formula  case  functional  remark  result
amorphous 1:4:1 indium-gallium-zinc oxide  O atom (bonded to 1 In and 2 Ga at 1.81 to 2.09 Å), pristine, quenched model 8  r2SCAN with semicore states  such values missed their lab check; a learned potential made the glass  ¹⁷O quadrupole coupling constant (C_Q) 4.59 MHz
slab model of the monoclinic HfO2 (111) surface (P21/c, free-standing, 6 cation layers)  bare, doped with 2 N for O and 1 O vacancy per 49 Å² cell, dopants in the middle layers  r2SCAN+rVV10  not checked against measurements  mean count of cations coordinating N 4; mean N bond distance 2.145 Å; average Bader charge on the nitrogen atoms -1.71 e; distance from the O vacancy to the nearest N atom 2.21 Å; d_min(N–N) 3.79 Å; shortest distance from O vacancy to N 4.03 Å
theta-Al2O3  pair made of hydrogen in an interstitial position and a fluorine atom occupying an oxygen lattice site (H_i–F_O), charge +1, spin 1/2, on the O site with 3 Al at a mean 1.83 Å, about C1 symmetry, nucleus: O with 3 Al at 1.73 to 1.84 Å, 2.51 Å from the atom with the most spin  r2SCAN on HSE06 geometries  this charge is never the stable one  ¹⁷O NQCC 3.38 MHz; Voronoi atomic spin population ρ 0.048 electrons
C on O's site with added H near the interface of amorphous Al2O3 on amorphous InGa3Zn2O8  5.9 Å into the amorphous InGa3Zn2O8 from interface 1  HISS  one site in one model; includes a wider rearrangement of the stack; an unsure charge correction; the passivant doesn't stay bonded at the defect; not checked against measurements  binding energy Eb referenced to an isolated H atom, positive for a bound state, with the defect charge unchanged at +4 0.90 eV
monoclinic Ga2O3  pair made of an oxygen vacancy and a lithium atom occupying a gallium lattice site (VO–LiGa), with the Ga site 6-coordinated by O (⟨d⟩ = 2.00 Å) and the O site 3-coordinated by Ga (⟨d⟩ = 1.87 Å), net spin moment 1 μ_B at q = -1, 0 μ_B at q = -2, q = -1 metastable  r²SCAN  one charge is never the lowest (negative U); the host also self-traps holes; such barriers missed their lab check, and real ones can be far lower  hole capture barrier from Marcus theory (initial charge state -2) 0.06 eV
excess helium atom in a-TiN  in one cell, at the most stable site, with nearby atoms Ti 2.08, N 2.34, N 2.36, Ti 2.40, Ti 2.53 Å away  r²SCAN  a learned potential made the glass  He vibrational frequency (frozen host, lowest of three modes) 288 cm^-1; He vibrational frequency (host atoms fixed, middle of three modes) 444 cm^-1; He vib. freq. (highest of 3, fixed host) 498 cm^-1
zinc blende GaAs  pair made of an arsenic vacancy and a beryllium atom occupying a gallium lattice site (VAs–BeGa), charge +2, atom: Ga with 3 As at 2.39 to 2.40 Å, 3.0 Å from the defect  r2SCAN ΔSCF  such values missed their lab check, which had only other elements; one k-point can split like atoms by about 0.3 eV  Ga 2p binding energy shift with respect to the pristine bulk 0.92 eV; initial-state Ga 2p binding-energy shift with respect to the pristine crystal 1.02 eV; final-state contribution to the Ga 2p core-level shift relative to the perfect crystal -0.10 eV
gas-phase conversion of SiH2I2 to SiH2IOC(CH3)(O) via protonolysis by CH3C(O)OH with release of HI  -  PW6B95-D3(BJ)//ωB97X-D3(BJ)  the same calculation in ωB97M-V missed its lab check on activation energies  H(TS) − H(separated reactants) at 298 K on the singlet (S = 0) surface 43.4 kJ/mol